Simulation summary

| compound | space group | case | theory | isomer shift against CaSnO3 or SnO2 (Sn) [mm/s] | quadrupole splitting (Sn) [mm/s] | field gradient Vzz (Sn) [×10²¹ V/m²] | field gradient's asymmetry (Sn) |
|---|---|---|---|---|---|---|---|
| NiSnAs | P21/c | 119Sn Mössbauer spectrum | DFT (r2SCAN) | 2.22 | 0.79 | -9.23 | 0.46 |
| Cs2Sn(PO4)2 | P-3 | 119Sn Mössbauer spectrum | DFT (r2SCAN) | -0.26 | -0.14 | 1.69 | 0.00 |